Simulation summary

- orthorhombic Ga2Pt3Sb in Cmcm: r²SCAN width of the hyperbolic region 0.00 eV, avg. Im ε_inter for λ from 800 to 2500 nm 43